Simulation summary

potassium dichromate [P-1, triclinic]
functional: DFT-r2SCAN
electron density of states mass: 20 m_e
effective density of conduction states at 300 K: 2.3e+21 per cm³
distance to the next conduction band: 0.00 eV
hole mass: 35 m_e
hole density of states mass: 16 m_e
effective density of valence states at 300 K: 1.5e+21 per cm³

AtCa2NaO6 [P21/c, monoclinic]
functional: DFT-r2SCAN
electron density of states mass: 0.91 m_e
effective density of conduction states at 300 K: 2.2e+19 per cm³
distance to the next conduction band: 0.27 eV
hole mass: 18 m_e
hole density of states mass: 16 m_e
effective density of valence states at 300 K: 1.6e+21 per cm³